Simulation summary

BiIn2As [I-42d]
functional: r2SCAN+rVV10
quadrupole coupling size (Bi): 27.1 MHz
highest NQR line (Bi): 4.52 MHz

zircon-type scandium vanadate, neutral vacant O site, O-rich
functional: r²SCAN
defect formation energy: 5.43 eV

AgPtPdY [Pmmm]
functional: r²SCAN
field gradient Vzz (Pt): -20.2 ×10²¹ V/m²
field gradient's asymmetry (Pt): 0.36

PtNi3Co3 [P63/m]
functional: r²SCAN
field gradient Vzz (Pt): -4.01 ×10²¹ V/m²
field gradient's asymmetry (Pt): 0.00

Pt2PdCaB [P4/mmm]
functional: r²SCAN
field gradient Vzz (Pt): -17.5 ×10²¹ V/m²
field gradient's asymmetry (Pt): 0.18

SrYAuTe3 [P21/m]
functional: r2SCAN+SOC
remark: The undoped crystal's own electrons and holes change the coefficient by 10 μV/K or more up to 10¹⁸ per cm³ at 600 K and up to 10¹⁹ at 900 K, and the second set's often at heavier doping and lower temperature too. Those values hang on the gap, and on giving electrons and holes the same relaxation time. r2SCAN usually makes a gap too narrow. HSE06 gives these bands a gap of 0.79 eV
undoped Seebeck coefficient (300 K): 15 μV/K

PdCu2Rb3Cl9 [P-3m1]
functional: r²SCAN
Curie temperature: 219 K
mean field temperature: 275 K
Curie Weiss temperature: 275 K
magnon bandwidth: 438 meV

B3 magnesium sulfide, substitutional N impurity at the S site
functional: HSE
transition level above valence band (+2/+1): 0.49 eV
transition level below conduction band (+2/+1): 4.04 eV
transition level above valence band (+1/0): 0.70 eV
transition level below conduction band (+1/0): 3.83 eV
transition level above valence band (0/-1): 1.39 eV
transition level below conduction band (0/-1): 3.13 eV

Hf7CeO16 [P1]
functional: GW (G0W0 from r2SCAN)
computed band gap with spin-orbit coupling: 3.82 eV

Ir2RhMg3Y3 [P-62m]
functional: r²SCAN
lowest plasmon: 12.05 eV
width of hyperbolic range: 0.00 eV

Sc2Se2S [C2/m]
functional: r²SCAN
hole polaron mass: 0.68 m_e

Ca3Sr5Te8 [R-3m]
functional: r2SCAN+rVV10 and r2SCAN
electron polaron mass: 0.53 m_e

GaAuNb3 [P213]
functional: r²SCAN
quadrupole coupling size (Au): 198 MHz
highest NQR line (Au): 98.8 MHz

V6Al2Sn [C2/m]
functional: r2SCAN+SOC
magnetic anisotropy constant: 0.17 MJ/m³
magnetic anisotropy energy: 0.024 meV per magnetic atom

NpPaK2Se4 [P2/m]
functional: r2SCAN+rVV10
electrons per atom (filled shells, K 3p): 6.0
band centre from the Fermi level (filled shells, K 3p): -15.30 eV
electrons per atom (filled shells, Pa 6d): 2.4
electrons per atom (filled shells, Pa 5f): 1.8
band centre from the Fermi level (filled shells, Pa 5f): -1.05 eV
electrons per atom (filled shells, Np 6d): 2.0

SrSc2(SeO3)4 [P-1], Mn on Sc's site, site 1e at 0.5 0.5 0, in the growth that favours it most
functional: r2SCAN with HSE06 band edges
remark: further charges may be stable
formation energy with Fermi level in mid gap: 0.17 eV